DFT results

anatase titanium dioxide (I4_1/amd), La substitutional on Ti, site fraction 1/10
functional: PBEsol
substitutional energy: 3.29 eV

Nb4ZnSi (P4/mcc)
functional: optB88-vdW
electronic DOS in a window of about ±0.4 eV centered on the Fermi energy: 0.736 states/eV per atom

Y4PtCu3 (Pmm2)
functional: MACE-MPA-0 (machine-learned potential)
Hill-averaged shear modulus G_H: 23.38 GPa
aggregate Young's modulus Y (VRH): 62.85 GPa
ν_H: 0.344
polycrystalline longitudinal elastic wave velocity v_l: 3.762 km/s
aggregate shear-wave velocity V_S: 1.834 km/s
θ_D from the mean sound velocity: 218.5 K

Zr2Sn3S5Se5 (P3m1), Cl substituting for S (site 3 of 5), 1 in 15
functional: HSE06+D3(BJ)
remark: doubtful: it includes the strain energy of another functional's geometry
substitutional energy: 0.02 eV

GaGeSe (R-3m), sheet, 1 ML
functional: HSE06+D3
cleavage energy E_cl: 0.20 J m-2

Sr2ScSbO6, (010) film, thickness ~11 Å, Se replacing the outermost O atoms
functional: HISS+SOC
calculated energy band gap: 1.85 eV

V4CoRu3 (Im-3m)
functional: r2SCAN
mean atomic volume: 13.1 Å³ per atom

FeRhPd (P4/nmm), (110) surface, slab thickness = 7.6 Å
functional: r2SCAN
electronic DOS in a window of about ±0.2 eV centered on the Fermi energy: 0.880 states/eV per atom
spin polarization near E_F: -29.44 %
highest spin moment of any atom: 3.383 μ_B